DFT results

Q: What does r²SCAN give for LiCoPdF6 in P42nm?
A: The cell volume per atom is 11.6 A^3/atom.

Task: estimate the r²SCAN result for rhombohedral RhCoF₆ in R3̄, #148 (non-spin-polarized).
Answer: calculated Eg 1.35 eV

Task: estimate the PBE+U result for tetragonal FeMn₂Cl₆ in P4₂/mnm, #136.
Answer: maximum on-site magnetic moment 4.50 μ_B, magnetic polarization J 0.00 T and energy by which FM order is favored over the best competing order -26 meV per magnetic atom

Q: What does r²SCAN give for triclinic Mo₂RuSe₄ in P1̄, #2?
A: The ρ_calc is 6.64 g/cm3, the formation energy with respect to competing phases is -33 meV/atom and the atomisation energy per atom is 4.63 eV atom⁻¹.

Task: estimate the r²SCAN result for GdTh2O5F in P-3m1.
Answer: ρ_calc 9.22 g/cm3, formation energy with respect to competing phases 5 meV/atom and atomisation energy per atom 7.60 eV atom⁻¹

Q: What does r²SCAN give for triclinic CuTeCl in P1, #1?
A: The cell volume per atom is 30.6 A^3/atom.

Task: estimate the PBE result for hexagonal GaAuZr in P6̄m2, #187.
Answer: net magnetization 0.00 μB per atom

Task: estimate the r²SCAN result for C15 Os₂Np.
Answer: formation enthalpy -0.18 eV atom⁻¹

Q: What does r²SCAN give for orthorhombic CrAgSbS₄ in Imma, #74?
A: The cell volume per atom is 20.9 A^3/atom.

Q: What does r2SCAN+rVV10 give for rhombohedral KVB₂O₆ in R3̄, #148?
A: The formation enthalpy is -2.49 eV atom⁻¹.

Task: estimate the r2SCAN+rVV10 result for cubic Ra₃AsI₃ in I4₁32, #214.
Answer: calculated minimum direct energy gap 1.76 eV

Task: estimate the PBE result for trigonal Ga₃Ni₄Co₂Nb₃ in P3̄m1, #164.
Answer: formation enthalpy -0.32 eV atom⁻¹

Task: estimate the r²SCAN result for hexagonal SnMoTi in P6₃/mmc, #194.
Answer: ρ_calc 8.36 g/cm3, formation energy with respect to competing phases 164 meV/atom, atomisation energy per atom 4.61 eV atom⁻¹ and DOS at the Fermi level 0.72 per eV per atom

Task: estimate the r²SCAN result for CaLa2MnO in P4/mmm.
Answer: maximum on-site magnetic moment 4.53 μ_B, magnetic polarization J 0.00 T, magnitude of the spin polarization at the Fermi level 0.0 % and energy by which FM order is favored over the best competing order -4 meV per magnetic atom

Task: estimate the PBE result for cubic RuNp in Pm3̄m, #221.
Answer: maximum on-site magnetic moment 3.17 μ_B, magnetic polarization J 0.95 T, magnitude of the spin polarization at the Fermi level 59 % and energy by which FM order is favored over the best competing order 59 meV per magnetic atom

Q: What does r2SCAN+U give for tetragonal Mn₂OBr₂ in I4̄m2, #119?
A: The calculated minimum direct energy gap is 2.43 eV.

Q: What does r²SCAN give for orthorhombic IrMn₂ in Cmmm, #65?
A: The cell volume per atom is 13.8 A^3/atom.

Task: estimate the r²SCAN result for hexagonal CdNaP in P6₃/mmc, #194.
Answer: ρ_calc 4.08 g/cm3 and atomisation energy per atom 2.24 eV atom⁻¹

Q: What does r²SCAN give for Na6Ru3O10 in P1?
A: The maximum on-site magnetic moment is 1.41 μ_B.

Q: What does r²SCAN give for Ba4ZrTi3O12 in P4mm?
A: The net magnetization is 0.00 μB per atom.

Q: What does PBE give for rhombohedral Sn₂Ni₃Ti₂ in R3m, #160?
A: The calculated Eg is 0.00 eV.

Task: estimate the r2SCAN+U result for monoclinic Cr₂O₅ in C2/c, #15.
Answer: ρ_calc 3.49 g/cm3 and DOS at the Fermi level 0.05 per eV per atom

Q: What does r²SCAN give for rocksalt MnO?
A: The ρ_calc is 5.48 g/cm3, the formation energy with respect to competing phases is 30 meV/atom and the atomisation energy per atom is 4.91 eV atom⁻¹.
When MnO (Fm-3m) is measured, the density is 5.364 g/cm³ (manganosite, cubic, specific gravity) and the cohesive energy is 218.6 kcal/mol (NaCl type).

Task: estimate the r2SCAN linear response result for K2RuSbO6 in R-3 (transition: Néel).
Answer: molecular-field Néel point from a linear-response calculation 1024 K, Weiss temperature from linear-response exchange parameters -1013 K, width of the magnon spectrum calculated by linear response 229 meV and spin-wave velocity (linear response) 82.6 km/s